First-principles data

compound	case	method	remark	Ce segregation energy from the middle of the slab, negative values favourable [eV per Ce]
freestanding ZrO2 membrane with (001) faces and 6 cation layers, derived from the polar oIII polymorph (Pca2_1)	cerium substituted for zirconium in the surface cation layer on the positive polar side, 1 per 53 Å² (1×2) cell, each cell with 2 OH⁻ added on the positive side and 2 H⁺ on the negative, polar axis along c	r²SCAN+rVV10	this method missed its lab check	-0.599